| compound | space group | case | method | volume [Å3/atom] |
|---|---|---|---|---|
| TiMg₂SiO₆ | R3 | - | MACE-MPA-0 (machine-learned potential) | 9.8 |
| GaInNSb | R3m | - | LDA | 19.3 |
| zirconium vanadium nitride (ZrVN₂) | R3̄m | 6 GPa | PET-OMat-S (machine-learned potential) | 10.3 |
| Ba2TaRuO6 | P4/mmm | -1% uniaxial strain along [100] | MACE-MPA-0 (machine-learned potential) | 14.0 |
| Tl₆SiGeF₁₄ | Cmmm | 4.5 GPa | r²SCAN | 15.3 |
| niobium tungsten silicide (NbW₃Si₈) | Cmmm | uniaxial strain ε = -1% along [010] | MACE-MPA-0 (machine-learned potential) | 13.6 |
| Cu-Co compound CuCo₆ | Cmcm | - | SevenNet-l3i5 (machine-learned potential) | 11.5 |
| Co-Ni-Al compound CoNiAl₂ | P2₁ | uniaxial strain ε = -2% along [100] | EAM (force field) | 11.6 |